DFT results

## Cs2PdTe2 (space group Immm)
r2SCAN results
mean electron mass: 0.66 electron masses

## LaCrCl3F3 (space group Fmm2)
r2SCAN results
remark: doubtful: the cell and its end members may not have kept one structure
energy of mixing from LaCrF6 and LaCrCl6 in the Fm-3m structure: -3.098 meV/atom